a-In–Ga–Zn–O with cation ratio In:Ga:Zn = 2:3:1, O atom (bonded to 1 In, 1 Ga and 2 Zn; to 1 In, 1 Ga and 1 Zn without the defect; 2.57 Å from the defect) at interstitial H (charge -1; as a hydroxyl; nearest metals Ga at 2.4 Å, In at 2.6 Å, Ga at 2.6 Å, In at 3.0 Å and Zn at 3.1 Å)
functional: DFT (r2SCAN)
remark: not checked against measurements; a learned potential made the glass; metals trap two of the electrons, and in HSE06 such forms are almost never as stable as charge +1; without the cell's charged background, about 0.2 eV higher per unit of positive charge; with the core hole its sign may differ
O 1s binding energy shift without final-state effects, relative to the O average in the defect-free film: -0.29 eV
O 1s binding energy shift without final-state effects, relative to the same atom in the absence of the defect: -0.44 eV

reaction RuO(chd)* → Ru(chd)* + O* on Ru(0001), chd: 1,3-cyclohexadiene
functional: r2SCAN+rVV10//rev-vdW-DF2
remark: the same calculation in rev-vdW-DF2 missed its lab check; the barrier may be far too high, as the path may not begin at the reactant's lowest pose
forward barrier Ea,fwd, referenced to the adsorbed reactant: 0.57 eV

HfZrO4 [Pc], interstitial H, polar orthorhombic phase, Hf and Zr in alternate (001) planes, charge 0, spin 1/2, about C1 symmetry, nucleus: O with 1 H at 1.01 Å, 2 Hf at 2.14 to 2.31 Å and 1 Zr at 2.27 Å, 3.39 Å from the atom with the most spin
functional: r2SCAN on HSE06 geometries
remark: this charge is never the stable one
¹⁷O quadrupole coupling constant: -5.97 MHz
∫(ρ↑ − ρ↓) dV over the atom's Voronoi cell: 0.069 electrons

the aqueous cleavage of the Si-Ge bond of SiH2(GeH3)-GeH3 (a cluster model of SiGe) by water (helped by H3PO4), 3 further explicit waters, etchant at 1 mol/L, direct path with no adduct
functional: ωB97M-V/C-PCM//B3LYP-D4
remark: this method missed its lab check
Gibbs energy change ΔG for forming the prereaction complex from the separated reactants at 25 °C: 35.1 kJ mol⁻¹
free energy of TS1 (forming Si-O, breaking Si-Ge) relative to isolated reactants at 25 °C: 137.5 kJ mol⁻¹
relative Gibbs energy of TS2 (3 H transfers, 25 °C, separated reactants = 0): 135.5 kJ mol⁻¹
Gibbs free energy change from the separated reactants to the product complex at 25 °C: -16.6 kJ mol⁻¹

α-quartz SiO2, Vac_O–P_Si, charge -1, C1 symmetry, local vibrational mode: the highest of 2, mostly of atoms other than the defect's P, in a phonon gap
functional: HSE06 at r2SCAN's lattice
remark: its lab check passed, but had no case like this
ν_harm: 977 1/cm

clean C54-TiSi2(001), C atom (bonded to H and 2 C; one of 5 alike) of intact adsorbed aniline, coverage 0.64 per nm²
functional: r2SCAN ΔSCF on r2SCAN+rVV10 geometries
remark: not checked against measurements; the thin slab distorts; the surface is metastable, as it has a lower form; a bond of the surface opens
C 1s core-level shift relative to C bonded to H and 2 C in gas-phase aniline (heavy-atom neighbors at 1.39 and 1.40 Å), with the work function of the adsorbate-free surface added: -1.34 eV
initial-state part of the C 1s shift (relative to C bonded to H and 2 C in gaseous aniline, 1.39 and 1.40 Å from its heavy neighbours, after adding the adsorbate-free surface's work function): 1.26 eV
final-state (screening) part of the C 1s shift (relative to C bonded to H and 2 C in gaseous aniline, 1.39 and 1.40 Å from its heavy neighbours, after adding the adsorbate-free surface's work function): -2.60 eV

tetragonal (P42/nmc) phase of HfO2 doped with La on 6.25% of cation sites, with 1.56% of the O sites vacant for charge compensation, clamped to the polar phase's (111) plane at -1% biaxial strain, in its own lowest orientation, one quasi-random Hf30La2O63 cell
functional: DFT (PBEsol)
remark: not checked against measurements; the tetragonal cell is distorted, and is tetragonal only on average
smallest of the three pseudocubic lattice parameters: 5.099 Å
intermediate-length cell edge in the pseudocubic setting: 5.107 Å
length of the longest pseudocubic cell edge: 5.143 Å

amorphous In-Zn mixed oxide with a molar In-to-Zn ratio of 1:2, O atom (bonded to 4 Zn; 2.90 Å from the defect) at an O vacancy (charge 0; the missing O was bonded to 1 In and 3 Zn; nearest metals In at 1.9 Å, Zn at 2.0 Å, Zn at 2.5 Å, Zn at 2.6 Å and Zn at 3.3 Å)
functional: LAK on r2SCAN geometries
remark: such values missed their lab check; a learned potential made the glass; the structure isn't a minimum in HSE06; includes a lasting rearrangement of the glass; the sign means little, as η is near 1
NQCC C_Q for ¹⁷O: 1.94 MHz

aqueous conversion of [In(SO3)(H2O)5]⁺ (pentagonal bipyramidal, singlet, ligand bound by 2 O) to [In(SO3)(H2O)4]⁺ (octahedral, singlet, ligand bound by 2 O), balanced by liquid water; ligand, in any protonation state: sulfite
functional: PBE0-D3(BJ)/SMD//B3LYP-D4 with no outer waters
remark: not checked against measurements
standard ΔG at 25 °C: -3.1 kJ mol⁻¹

gas-phase oxidative addition Ru(PhEt) + SiH4 → RuH(PhEt)(SiH3), PhEt: ethylbenzene
functional: PBE0-D3(BJ)//ωB97X-D3(BJ) (ωB97X-V for some structures)
remark: the same calculation in ωB97M-V missed its lab check on transition metals' reaction enthalpies
enthalpy change from reactants to products at 298 K: -182.4 kJ mol⁻¹

wurtzite AlN, B_Al center, charge +1, spin 1/2, about Cs symmetry, nucleus: B with 3 N at 1.53 Å, part of the defect, 2.7 Å from the atom with the most spin
functional: PBEsol on HSE06 geometries
¹¹B Fermi contact term A_iso: 1.81 MHz
b(¹¹B) (A∥ = a + 2b): 0.64 MHz
nuclear quadrupole coupling constant of ¹¹B: 3.42 MHz
∫(ρ↑ − ρ↓) dV over the atom's Voronoi cell: 0.003 electrons

atomic Al adsorbed on Al/Ni-terminated NiAl(110) precovered with 10.7 O per nm², 0.94 nm² cell
functional: rev-vdW-DF2
nearest surface Ni distance from adsorbate Al: 2.44 Å
shortest Al-Al bond length at the adsorbate/surface interface: 2.70 Å

p(2×1)-O/Mo(110) (0.5 ML, threefold hollow), surface O atom (bonded to 3 Mo, and to Si of the adsorbate; 0.3 Å above the adsorbate-free surface's top heavy atom) beside reacted SiF4 (split into F3Si (on O) and F (on Mo)), coverage 0.89 per nm²
functional: r2SCAN+rVV10
remark: other products may be lower
min. O-Mo bond distance: 2.13 Å
d_max(O–Mo): 2.29 Å
surface–adsorbate O–Si bond length: 1.63 Å

the gas-phase dissociative ionization e⁻ + CoF3 → CoF2 + F⁺ + 2 e⁻
functional: CCSD(T)//ωB97X-D3(BJ)
remark: not checked against measurements
0 K thermochemical threshold energy: 20.44 eV

amorphous In-Ga-Zn oxide (In:Ga:Zn = 3:1:2), O atom (bonded to 2 In, 1 Ga and 1 Zn at 1.87 to 2.34 Å), defect-free, quenched sample 6
functional: LAK on r2SCAN geometries
remark: such values missed their lab check; a learned potential made the glass; the sign means little, as η is near 1
NQCC C_Q for ¹⁷O: 2.19 MHz

the aqueous cleavage of the Si-H bond of Si(OSiH3)(SiH3)(OH)-H (a cluster model of silicon with oxygen) by F⁻, 3 further explicit waters, etchant at 1 mol/L, associative path
functional: ωB97M-V/C-PCM//B3LYP-D4
remark: this method missed its lab check
Gibbs energy change ΔG for forming the prereaction complex from the separated reactants at 25 °C: 21.6 kJ mol⁻¹
first transition-state free energy referenced to the reactants at infinite separation (silicon–fluorine bond formation, 25 °C): 29.0 kJ mol⁻¹
G(adduct intermediate) − G(separated reactants) at 25 °C: 16.7 kJ mol⁻¹
Gibbs energy ΔG of the second TS (silicon–hydrogen bond cleavage and 2 hydrogen transfers) relative to the separate reactants at 25 °C: 59.2 kJ mol⁻¹
Gibbs free energy change from the separated reactants to the product complex at 25 °C: -73.6 kJ mol⁻¹